Simulation summary

1. TiPtSi in Pnma, (001) surface, 3.7 Å film: PBE average nearest-neighbour interatomic distance 2.452 Å, distance between the top and bottom atomic planes of the slab 2.271 Å, shortest interatomic contact 2.360 Å
2. beta-germanium nitride(0001) surface in P63/m, no. 176, d_slab = 4.7 Å: PBE average nearest-neighbour interatomic distance 1.816 Å, distance between the top and bottom atomic planes of the slab 3.855 Å, shortest interatomic contact 1.762 Å
3. rutile osmium dioxide: PBEsol (remark: doubtful) average nearest-neighbour interatomic distance 1.953 Å
4. FeNiCl4 in C2/m, no. 12, two-dimensional structure, 2 monolayers: rev-vdW-DF2 average nearest-neighbour interatomic distance 2.407 Å, vertical height h between the lowest and highest atoms 8.531 Å, average spacing between neighboring layers 5.780 Å
5. orthorhombic iron tetraboride(010) surface, d_slab = 5.3 Å: PBEsol (remark: doubtful) average nearest-neighbour interatomic distance 1.728 Å, distance between the top and bottom atomic planes of the slab 4.635 Å, shortest interatomic contact 1.619 Å
6. beta-tin Si in I41/amd, (001) surface, 9.8 Å film: PBEsol average nearest-neighbour interatomic distance 2.421 Å, distance between the top and bottom atomic planes of the slab 8.764 Å, shortest interatomic contact 2.393 Å
7. In3AlGaN2As3 in Cm, (010) surface, 3.9 Å film: PBE average nearest-neighbour interatomic distance 2.127 Å, distance between the top and bottom atomic planes of the slab 4.165 Å, shortest interatomic contact 1.826 Å
8. Ti2IrNiGe2(100) surface in Pmn21, no. 31, d_slab = 7.7 Å: PBE average nearest-neighbour interatomic distance 2.445 Å, distance between the top and bottom atomic planes of the slab 6.815 Å, shortest interatomic contact 2.327 Å
9. bcc gold(110) surface, d_slab = 6.9 Å: PBEsol average nearest-neighbour interatomic distance 2.802 Å, distance between the top and bottom atomic planes of the slab 4.572 Å, shortest interatomic contact 2.802 Å
10. titanium orthosilicate(100) surface in Cmmm, no. 65, d_slab = 15.7 Å: PBE average nearest-neighbour interatomic distance 1.807 Å, distance between the top and bottom atomic planes of the slab 15.19 Å, shortest interatomic contact 1.690 Å
11. Cd4S3Se in Cm, (010) surface, 4.2 Å film: PBE average nearest-neighbour interatomic distance 2.490 Å, distance between the top and bottom atomic planes of the slab 2.934 Å, shortest interatomic contact 2.473 Å
12. ScV4N5 in P4/mmm, (101) surface, 11.3 Å film: PBE (remark: doubtful: the cells may differ in a second way, such as a distortion that only some of them made, so their differences needn't come from the stated change) average nearest-neighbour interatomic distance 1.863 Å, distance between the top and bottom atomic planes of the slab 8.382 Å, shortest interatomic contact 1.798 Å
13. 2H-tin disulfide in P-3m1, no. 164, two-dimensional structure, 2 monolayers: PBE+D3(BJ) average nearest-neighbour interatomic distance 2.584 Å, vertical height h between the lowest and highest atoms 8.786 Å, average spacing between neighboring layers 5.822 Å
14. AgAl(10-11) surface in R-3m, no. 166, d_slab = 7.7 Å: PBE average nearest-neighbour interatomic distance 2.691 Å, distance between the top and bottom atomic planes of the slab 6.730 Å, shortest interatomic contact 2.669 Å
15. SnGeO4(010) surface in Cmmm, no. 65, d_slab = 13.1 Å: PBEsol average nearest-neighbour interatomic distance 1.936 Å, distance between the top and bottom atomic planes of the slab 12.47 Å, shortest interatomic contact 1.855 Å
16. ZrWC2, film, in (11-20) orientation,, approximately 9 Å thick, indexed in the ordered unit cell, with Ti on the outermost W sites: PBEsol average nearest-neighbour interatomic distance 2.142 Å, vertical height h between the lowest and highest atoms 7.868 Å, dNN between a substituted site and the rest of the film 2.042 Å
17. HfNbO4(001) surface in P21/c, no. 14, d_slab = 5.3 Å: PBE average nearest-neighbour interatomic distance 1.940 Å, distance between the top and bottom atomic planes of the slab 4.372 Å, shortest interatomic contact 1.885 Å
18. PbGeCTe in P3m1, no. 156, two-dimensional structure, 3 monolayers: rev-vdW-DF2 average nearest-neighbour interatomic distance 2.294 Å, vertical height h between the lowest and highest atoms 24.01 Å, average spacing between neighboring layers 9.142 Å
19. ScTaGa2Si2(100) surface in C2, no. 5, d_slab = 6.7 Å: PBE (remark: doubtful: the cell's symmetry or starting geometry may have kept it from a lower structure) average nearest-neighbour interatomic distance 2.615 Å, distance between the top and bottom atomic planes of the slab 4.773 Å, shortest interatomic contact 2.492 Å
20. rock-salt calcium telluride(001) surface, d_slab = 12.6 Å: PBEsol average nearest-neighbour interatomic distance 3.114 Å, distance between the top and bottom atomic planes of the slab 9.631 Å, shortest interatomic contact 3.074 Å
21. SnBiSbSe4 in R3m, no. 160, two-dimensional structure, 2 monolayers: rVV10 average nearest-neighbour interatomic distance 2.942 Å, vertical height h between the lowest and highest atoms 23.81 Å, average spacing between neighboring layers 13.20 Å
22. GePbCSn(11-20) surface in P3m1, no. 156, d_slab = 8.1 Å: PBEsol average nearest-neighbour interatomic distance 2.290 Å, distance between the top and bottom atomic planes of the slab 7.448 Å, shortest interatomic contact 2.077 Å
23. HfPdSi(010) surface in Pnma, no. 62, d_slab = 3.8 Å: PBEsol average nearest-neighbour interatomic distance 2.547 Å, distance between the top and bottom atomic planes of the slab 2.517 Å, shortest interatomic contact 2.483 Å
24. NaTmO2(001) surface in I41/amd, no. 141, d_slab = 5.1 Å: PBE average nearest-neighbour interatomic distance 2.235 Å, distance between the top and bottom atomic planes of the slab 3.051 Å, shortest interatomic contact 2.170 Å